formula & system & method & remark & result \\
\hline
H at the coincidence interface of Cu(111) with Ta-terminated WC-type TaN(0001) & one solute atom per 0.66 nm², matched at 4:3 surface cells, rotated by 30°, TaN strained by -0.6% and -0.6% & r2SCAN & not checked against measurements; an idealized interface, with no sites tried inside the TaN; the host has moments that may be an artifact; the conductor would break within itself first & E_seg^FS, interstitial solute from bulk Cu to the Cu fracture surface (negative = bound) -0.77 eV \\
H at the Σ9 (221)[1-10] symmetric tilt grain boundary in fcc Cu & one solute atom per 0.77 nm² & r2SCAN & not checked against measurements & free-surface segregation energy, ΔE_seg^FS, relative to interstitial solute in bulk Cu, for the lowest-energy site on either fracture surface (negative = segregation favored) -0.81 eV \\
O at the coincidence interface of Cu(111) with Al-terminated α-Al2O3(0001) & one solute atom per 0.72 nm², matched at 13:4 surface cells, rotated by 13.9°, Al2O3 strained by -4.2% and -4.2% & r2SCAN & not checked against measurements; an idealized interface, with no sites tried inside the Al2O3; the cell's two interfaces act on each other across the thin layer; the fracture surfaces are metastable & E_seg^FS, interstitial solute from bulk Cu to the Cu fracture surface (negative = bound) -2.54 eV \\
C at the coincidence interface between Cu(111) and bcc Ta(110) & areal solute density 1/0.78 nm⁻², commensurate 14:10 surface cells, θ = 10.2°, ε(Ta) = 3.1%, -2.7% & r2SCAN & not checked against measurements; an idealized interface, with no sites tried inside the Ta; the conductor would break within itself first & E_seg^FS, interstitial solute from bulk Cu to the Cu fracture surface (negative = bound) -0.28 eV \\
O at the coincidence interface of Cu(111) with C-terminated 3C-SiC(-1-1-1) & one solute atom per 0.72 nm², matched at 13:9 surface cells, rotated by 13.9°, SiC strained by -1.4% and -1.4% & r2SCAN & not checked against measurements; an idealized interface, with no sites tried inside the SiC & E_seg^FS, interstitial solute from bulk Cu to the Cu fracture surface (negative = bound) -1.87 eV \\
H at the coincidence-site interface formed by joining Cu(111) to Ru(0001) & areal solute density 1/0.72 nm⁻², commensurate 13:12 surface cells, θ = 16.1°, ε(Ru) = -2.7%, -2.7% & r2SCAN & not checked against measurements; an idealized interface, with no sites tried inside the Ru; the conductor would break within itself first & free-surface segregation energy from an interstitial site in bulk Cu (negative if bound) (solute on the Ru fracture surface) -1.03 eV \\